Computed values

| crystal | space group | case | theory | volume per atom [Å³/atom] |
|---|---|---|---|---|
| Ga7Sn8OsF40 | P-1 | - | r²SCAN | 14.0 |
| Sc4SbTe3 | P6_3/mmc | - | r2SCAN+rVV10 | 25.3 |
| LaNi2GeSb | P4/nmm | - | r²SCAN | 18.6 |
| CuIn2S3I | P1 | - | HSE06 | 27.3 |
| Hf2C | Fd-3m | - | r²SCAN | 16.5 |
| Sr4CdO5 | R-3m | - | r²SCAN | 16.2 |
| Lu12TaSb3O28 | C2/m | - | r2SCANh | 12.6 |
| Zn8Sc15GaO32 | R-3m | no spin | HSE06 | 11.8 |
| MgZn4Fe4Rh3O16 | C2/m | - | HSE06 | 10.7 |
| β-calcium tetraborate | - | - | r²SCAN | 8.1 |
| Pt4Cu3Sn | I4/mmm | - | r²SCAN | 14.5 |
| ZnGaSnBi3 | Imm2 | - | r2SCAN+rVV10 | 33.3 |